Calculated properties

With revPBE+D3(BJ), we obtain for a 2D sheet of ordered InSe0.5S0.5 (P-3m1) (number of layers: 3) a cleavage energy of 0.47 J/m2.
With TPSS, we obtain for a neutral F vacancy (next to 2 Mg and 1 Zn) in MgZnF4 (Cmmm) (under -2% of biaxial strain in the (001) plane ({001} on the underlying tetragonal axes), 24-atom cell) a theoretical widest gap near the Fermi level of 3.048 eV and a theoretical gap between filled and empty levels of 0.462 eV.
Calculations on Ti2NbN3 (I4/mmm) with PET-MAD-S 1.6 (machine-learned potential) (remark: without LO-TO splitting) yield a highest zone-center phonon frequency of 566 cm-1.
With rigid-ion Morse (force field), we obtain for SnSiGe2O8 (P-1) a shear modulus (Hill average) of 143.9 GPa, a Young's modulus (Hill average) of 366.6 GPa, a highest zone-centre vibration of the computed cell of 957.1 cm⁻¹, an energy of mixing from SnSi3O8 and SnGe3O8 in the C2/m structure of 6.162 meV/atom, a Poisson's ratio (Hill average) of 0.274 and a longitudinal speed of sound in a polycrystal of 8.791 km/s.
Calculations on the (001) facet of CoIr2 (C2/c) (d_slab = 8.6 Å) with PBEsol yield a mean distance to the nearest neighbour of 2.570 Å, a distance between the film's outermost nuclei of 6.431 Å and a shortest distance between two atoms of 2.560 Å.
With HSE06, we obtain for PbMnCl2I2 (P2/m) a net magnetic moment of 0.83 μB/atom.
Calculations on a substitutional copper impurity at the platinum site in Cs2PtC2 (P-3m1) (1/6 substitution) with PBEsol yield a lattice constant a of 5.604 Å, a lattice constant c of 5.168 Å, a mean distance from the doped site to its 2 nearest neighbours of 1.880 Å and a change in volume per atom of -0.206 %.
Calculations on the (010) facet of Ge2BiSbTe5 (Cm) (d_slab = 9.2 Å) with PBE yield a surface energy of 0.17 J/m2.
With PW91, we obtain for the (110) facet of half-Heusler HfNiSi (d_slab = 10.1 Å) a work function of 3.67 eV.
Calculations on a (100) film of AgCu2Sn (about 9 Å thick (on the ordered crystal's own axes)) with PBE yield a work function of 4.48 eV.
Calculations on a substitutional scandium impurity at the molybdenum site in ordered W0.5Mo0.5Te2 (P-6m2) (1/4 substitution) with rev-vdW-DF2 (remark: doubtful) yield a substitution energy of -0.47 eV.
Calculations on Ga substituting for Hg (next to 1 Se and 5 Te) in SnHgSeTe (Pm) (under -1.6% of biaxial strain in the (100) plane ({100} on the underlying tetragonal axes), 1 in 8) with rVV10 yield a lattice constant a of 4.395 Å, a lattice constant b of 4.261 Å, a lattice constant c of 12.33 Å, a mean distance from the doped site to its 6 nearest neighbours of 2.993 Å and a change in volume per atom of -0.780 %.
Calculations on a neutral Ge-on-Si antisite (site 4 of 4) in Ge3Si7 (Imm2) (30-atom cell) with PBEsol yield a mean outward shift of the defect site's first shell of neighbours of 0.040 Å and a largest shift of a host atom of 0.041 Å.
Calculations on a neutral Ir vacancy in Nb3Ir (Pm-3n) (32-atom cell) with r2SCAN yield a mean outward shift of the defect site's first shell of neighbours of 0.015 Å and a largest shift of a host atom of 0.015 Å.
Calculations on ordered WGe0.5Si1.5 (Imma) with MACE-MPA-0 (machine-learned potential) yield a shear modulus (Hill average) of 184.4 GPa and a Young's modulus (Hill average) of 452.5 GPa.
With HSE06+D3(BJ), we obtain for a 2D sheet of ordered In0.5Ga0.5S (P63mc) (number of layers: 2) (remark: doubtful) an ionization energy of 6.85 eV.